| Compound | Space group | Method | Result |
|---|---|---|---|
| ordered Ta₁.₅Nb₀.₅Os | Cmmm, #65 | r2SCAN meta-GGA | volume per atom 16.4 Å³/atom |
| RbCuScSe3 | P21/m | r2SCAN+rVV10 | interband imaginary permittivity ε″ at 3 eV 3.3; interband imaginary permittivity ε″ at 5 eV 5.4 |